Calculated properties

Crystal & Symmetry & Case & Method & Computed E$_{gap}$ [eV] & expt. \\
\hline
RbTaOI2Br2 & C2 & - & DD-RSH-CAM & 2.64 & - \\
As$_{2}$SSe$_{2}$ & C2/m & - & SOGGA11-X & 2.68 & As2SSe2 (amorphous): optical gap 1.94 eV \\
Ti$_{2}$HfSiO$_{8}$ & Cmm2 & P = 6 GPa & PBEsol0 & 4.14 & - \\
Ga$_{2}$MnBaGe & P4/mmm & biaxially strained by +1.2% in the (100) plane & HSE06 & 0.00 & - \\
hexagonal GaInO$_{3}$ & - & -1.5% uniaxial strain parallel to [11$\bar{2}$0] & PBEsol & 1.53 & unstrained GaInO3 (β-Ga2O3 type, C2/m): band gap 3.3 eV (approximate) \\
TiGeO$_{4}$ & I$\bar{4}$m2 & lattice parameters set to TiSnO$_{4}$ values & r²SCANh+SOC & 3.50 & - \\
CuK$_{2}$Cl & Cmcm & lattice parameters set to K$_{2}$CuBr values & HSE06 & 0.00 & - \\
AlAuTe$_{2}$ & I$\bar{4}$2d & - & B3LYP & 1.24 & - \\